Calculated properties

Formula & Case & Theory & Remark & Mean energy of the second-lowest Ta d level in the conduction band (above the valence band edge) [eV] & Bottom of the second-lowest Ta d level in the conduction band (above the valence band edge) [eV] & Top of the second-lowest Ta d level in the conduction band (above the valence band edge) [eV] & Filling of the second-lowest Ta d level in the conduction band [%] & Share on Ta of the second-lowest Ta d level in the conduction band [%] \\
\hline
SnO2 (P42/mnm) with Ta on 3.12% of the Sn sites (8.6×10²⁰ cm⁻³) & periodic array of neutral dopants, at the undoped r2SCAN lattice, no spin-orbit coupling & TASK on r²SCAN geometries & not checked against measurements & 4.96 & 4.61 & 5.11 & 0.0 & 69 \\